We ran SOGGA on CrAg2 [Cmcm] (remark: not the ground state; doubtful: it includes the strain energy of another functional's geometry) and found that its formation energy per atom is 0.49 eV atom⁻¹. We ran rVV10 on UAsSe [P4/nmm] and found that its formation energy per atom is -1.02 eV atom⁻¹. When FeCo3Al4 [P4/mmm] is calculated with WC (remark: doubtful: it includes the strain energy of another functional's geometry), the formation energy per atom is -0.56 eV atom⁻¹. When GaAl3Os2 [C2] is calculated with AM05, the formation energy per atom is -0.46 eV atom⁻¹. We ran TM on Hf2ZnSnO6 [R3] (remark: doubtful: it includes the strain energy of another functional's geometry) and found that its formation energy per atom is -2.57 eV atom⁻¹. We ran DFT-r2SCAN on In2NaI3 [Immm] and found that its formation energy per atom is -0.94 eV atom⁻¹. When MoHf2Se2Te4 [P3m1] is calculated with r²SCAN+rVV10, the formation energy per atom is -0.64 eV atom⁻¹. We ran DFT-r2SCAN on Co4Pd [I4/m] (remark: doubtful: it includes the strain energy of another functional's geometry) and found that its formation energy per atom is 0.05 eV atom⁻¹. We ran PET-MAD-S 1.6 (machine-learned potential) on CdBeTiSe4 [I-4] and found that its formation energy per atom is -0.91 eV atom⁻¹. When CsRbAu6Se4 [Cm] is calculated with MS0 (remark: doubtful: it includes the strain energy of another functional's geometry), the formation energy per atom is -0.33 eV atom⁻¹. We ran vdW-DF on AgAu5Sb [P4/mmm] and found that its formation energy per atom is 0.09 eV atom⁻¹. When CdMg3CsSb3 [Pmm2] is calculated with MACE-MPA-0 (machine-learned potential), the formation energy per atom is -0.42 eV atom⁻¹.